PBE run on Rb2BrI (#123), S substitutional on I, 1 out of 8 finished: net μ_spin per cell = 0.996 μ_B, maximum local spin moment = 0.488 μ_B
HSE06 run on CdZn2S3 (I-4m2), (100) surface, 7.9 Å film finished: ionization potential (IP) = 6.6 eV
r2SCAN+rVV10 run on Pb4SnS3Te2 (#107), (010)-oriented surface, 9.3 Å thick finished: ionization potential (IP) = 4.1 eV
PBEsol run on TaMoC2 (#44), (100)-oriented surface, 5.9 Å thick finished: average distance from each atom to its closest neighbor = 2.084 Å, separation of the film's two opposite outermost atomic planes = 4.302 Å, shortest interatomic distance d_min = 1.998 Å
PBEsol run on PtNiSi2 (#31), (100)-oriented surface, 3.5 Å thick finished: workfunction = 5.0 eV
HSE06 run on In3GaP2As2 (#6), neutral As vacancy defect (next to 1 Ga and 3 In), 32-site supercell (remark: doubtful) finished: net μ_spin per cell = 0.000 μ_B, maximum local spin moment = 0.000 μ_B
MS2 run on Cs2AgYF6 (#225), neutral Y vacancy defect, 40-atom cell, μ_i = μ_i(pure element) (remark: doubtful: it includes the strain energy of another functional's geometry) finished: energy of formation = 10.8 eV
PBE run on Rh, (311)-oriented surface, 3.4 Å thick (remark: doubtful: it includes the strain energy of another functional's geometry) finished: surface energy per unit area = 2.5 J/m2
EAM (force field) run on TiAl (C2/m), (010) surface, 13.2 Å film finished: surface energy per unit area = 1.2 J/m2
MACE-MPA-0 (machine-learned potential) run on SrCu2O3 (Cmmm), (100) surface, 5.9 Å film finished: surface energy per unit area = 0.8 J/m2
LDA run on WSTe (#160), sheet, N = 2 layers (remark: doubtful) finished: ionization potential (IP) = 5.9 eV
PET-OMAD-S (machine-learned potential) run on In (#229), (111)-oriented surface, 8.8 Å thick finished: surface energy per unit area = 0.5 J/m2; vs experimental value: In (I4/mmm): mean surface energy 0.674 J/m² (high temperature, near melting point)
GFN1-xTB (tight binding) run on GaAlAsP (#24) finished: volume = 22 Å³/atom
MACE-MPA-0 (machine-learned potential) run on YSc3In2P5N (C2/m) (remark: doubtful: the cell and its end members may not have kept one structure) finished: ΔH_mix relative to YSc3In2N6 (C2/m) and YSc3In2P6 (C2/m) = 103.9 meV atom⁻¹
r2SCAN run on Ag (remark: doubtful) finished: D(E) averaged from about 0.2 eV below to about 0.2 eV above E_F = 0.251 states/eV per atom
PET-OMat-S (machine-learned potential) run on Al4SbAs3 (#215) finished: empirically estimated Vickers hardness = 5.391 GPa, polycrystalline P-wave velocity = 5.403 km s⁻¹, transverse sound velocity v_t of the polycrystalline aggregate = 3.085 km s⁻¹, Debye characteristic temperature from elastic data = 348.4 K